Simulation summary

[r²SCAN+rVV10] Ti₃NbP₅ (titanium niobium phosphide) in C2/c: density = 4.28 g/cm³, ΔE vs. competing phases = 168 meV per atom, cohesive energy = 5.35 eV atom⁻¹, electronic density of states at the Fermi level N(EF) = 0.49 per eV per atom
[DFT (r2SCAN)] Cs₅CI₄ (100) surface in P1̄: surface energy = 0.13 J/m^2